[PBE+D3(BJ)] stannite-type Cu2CdSnSe4: lowest ω_opt(Γ) (< 0 if imaginary) = 55.29 cm⁻¹
[SevenNet-l3i5 (machine-learned potential)] Li2LuInO4 (I-4m2): lowest ω_opt(Γ) (< 0 if imaginary) = 78.18 cm⁻¹
[MACE-MPA-0 (machine-learned potential)] β-AgBiSe2, uniaxial strain ∥ [11-20]: +1.2%: lowest ω_opt(Γ) (< 0 if imaginary) = 53.09 cm⁻¹
[PET-OMAD-S (machine-learned potential)] Bi2O2Se (I4/mmm, #139), +1.2% isotropic strain within the (110) plane: lowest ω_opt(Γ) (< 0 if imaginary) = 35.51 cm⁻¹
[PET-OMat-S (machine-learned potential)] HgPb3STe3 (Pmm2, #25): lowest ω_opt(Γ) (< 0 if imaginary) = 23.01 cm⁻¹
[PET-OMat-S+D3(BJ) (machine-learned potential)] WMoS2Se2 (P3m1, #156), -2% isotropic strain within the (0001) plane: lowest ω_opt(Γ) (< 0 if imaginary) = 15.88 cm⁻¹
[MACE-MPA-0+D3(BJ) (machine-learned potential)] yttrium gallium oxide Y3GaO6 (R3, #146): lowest ω_opt(Γ) (< 0 if imaginary) = 143.9 cm⁻¹
[PET-OMAD-S+D3(BJ) (machine-learned potential)] SnBiSbS4 (I-4m2): lowest ω_opt(Γ) (< 0 if imaginary) = -143.9 cm⁻¹